CoNiW2P4 (P-3m1) / PBEsol (remark: without LO-TO splitting) / top optical phonon 401 cm-1
hexagonal Ba2Zn2SiAl (P-6m2, hexagonal), in the unit cell of Ba2Zn2SiSn / r2SCAN+SOC / density of states within about 0.2 eV of the Fermi level 0.563 states/eV per atom
tetragonal NbV4C4 (I4/m, tetragonal) / GFN1-xTB (tight binding) / shear modulus (Hill average) 100.7 GPa / Young's modulus (Hill average) 256.2 GPa / elastic constant C11 363.8 GPa / elastic constant C12 102.7 GPa / elastic constant C13 94.73 GPa / elastic constant C33 380.0 GPa
Y2Cl2I3Br (P1) / HSE06+D3(BJ) / energy of formation -2.23 eV/atom